Computed values

Fe6Ga3Al2V (Immm) was studied in PBEsol, where its volumetric mass density equals 7.859 g/cc, its average nearest-neighbor distance ⟨dNN⟩ equals 2.445 Å, its lattice constant a equals 4.020 Å, its b equals 5.668 Å, its lattice constant c equals 12.04 Å and its average distance between Al and its 8 nearest neighbours equals 2.461 Å.
InGeSbS (P3m1, no. 156) (same cell size and shape as InGeAsS) was studied in CAM-B3LYP, where its theoretical smallest direct gap equals 3.540 eV.
ordered Cd0.2Zn0.8S0.4Te0.6 (R3m, no. 160) ((10-10) plane strained biaxially by -1.6%) was studied in r²SCAN, where its minimum optical phonon frequency ω_min at the Γ point (imaginary modes negative) equals 26.88 cm^-1.
BiAlTe3 (P21/m, no. 11) was studied in PBEsol (remark: without LO-TO splitting), where its highest phonon wavenumber at q = 0 (without LO–TO splitting) equals 381 cm^-1.
Within GW (G₀W₀@r²SCAN), Ga2AlP2N (I-4m2, no. 119) is found to have a theoretical band gap of 1.67 eV.
Within HSE06, ZnInAsSe (R3m) (-1% biaxial strain in the (0001) plane) is found to have a theoretical smallest direct gap of 0.966 eV, an elastic strain energy of 1.964 meV per atom and a mean in-plane stress σ∥ (positive = tensile) of -1.272 GPa.
Within r²SCAN, cubic CaF2 ((110) plane strained biaxially by +2%) is found to have an elastic strain energy of 4.930 meV per atom and a mean in-plane stress σ∥ (positive = tensile) of 2.866 GPa.
Mg3Ga2O6 (R3m, no. 160) ((0001) plane strained biaxially by -1.6%) was studied in G0W0+BSE, where its index of refraction at 589 nm (excitons included) equals 1.820.
Si5C3Ge2 (I-4m2, no. 119) was studied in PBEsol, where its volume equals 13.8 Å^3/atom.
Within PET-OMat-S (machine-learned potential), Pb2CdSnSe4 (R3m, no. 160) (remark: without LO-TO splitting) is found to have a highest phonon wavenumber at q = 0 (without LO–TO splitting) of 152 cm^-1.
Within PET-OMAD-S (machine-learned potential), MgBe3S2Te2 (R3m) is found to have a B0 of 59 GPa.
Within PBEsol, ordered Hf0.5Zr0.5Si0.5Ge0.5O4 (I-4m2, no. 119) is found to have a mean high-frequency relative permittivity of 4.257, an orientationally averaged refractive index in the long-wavelength limit of 2.063 and a birefringence Δn (ne − no) of 0.084.
Ti2W (I4/mmm) was studied in PBEsol, where its density of states within about 0.2 eV of the Fermi energy equals 1.690 states/eV per atom and its mean carrier speed at the Fermi energy equals 2.726 10⁵ m/s.
ordered Cd0.6Zn0.4Se0.8Te0.2 (Imm2, no. 44) was studied in PBEsol0, where its volume equals 26.5 Å^3/atom.
Within HSE06, K4PdPtS4 (Cm, no. 8) is found to have a theoretical band gap of 2.04 eV.
ScPdCuZn (F-43m) was studied in HSE06, where its B0 equals 111 GPa.